DFT results

crystal, space group, case, theory, result
zinc-blende CdTe, F-43m, "Pb on Cd's site, charge 0, atom: Cd with 4 Te at 2.83 to 2.84 Å, 4.7 Å from the defect", r2SCAN, Cd Bader charge q (ground state) 0.59 e; Cd Bader charge variation ΔQ with respect to the perfect lattice -0.01 e
NbN (niobium nitride), "P6̄m2, hexagonal", interstitial Cd (Cdᵢ) diffusion, r2SCAN, cadmium Bader net charge in the minimum-energy state 0.34 e; Cd magnetic moment in the lowest-energy configuration 0 Bohr magnetons; relaxation volume in the lowest-energy state 29.8 Å^3; shortest Cd–N interatomic distance in the most stable configuration 2.15 Å; shortest Cd–Nb interatomic distance in the most stable configuration 2.29 Å
"Cd adatom on a free-standing 1T-HfS₂ monolayer with a nearest-neighbour S divacancy across the layer, one vacancy in the top and one in the bottom face", -, at the relaxed adatom position, r²SCAN+rVV10, q_Bader(Cd) 0.07 e; shortest Cd–Hf interatomic distance 3.13 Å
Nb2N, P-31m, "Cd migration by the vacancy mechanism, on Nb's site, paired with a vacancy of Nb", r2SCAN, cadmium Bader net charge in the minimum-energy state 0.15 e; Cd magnetic moment in the lowest-energy configuration 0 Bohr magnetons; relaxation volume in the lowest-energy state -1.0 Å^3; shortest Cd–N interatomic distance in the most stable configuration 2.35 Å; shortest Cd–Nb interatomic distance in the most stable configuration 2.88 Å